Simulation summary

According to DFT (PBEsol), Mg3S2Se [P-6m2, no. 187] (remark: without LO-TO splitting) has a highest zone-center phonon of 376 cm⁻¹.
At the DFT (PBEsol) level, NaPSeTe [P3m1] (remark: doubtful: the gap is so narrow that the bands may be crossed or inverted) shows a calculated smallest direct gap of 0.185 eV.
According to DFT (PBEsol), Mo2WTaC4 [P-6m2, no. 187] has a volume of 12 Å³ per atom.
At the MS2 level, HfOHCl [Pmm2, no. 25] shows a density of states within about 0.2 eV of the Fermi level of 0.510 states/eV per atom and a mean Fermi velocity of 2.802 10⁵ m/s.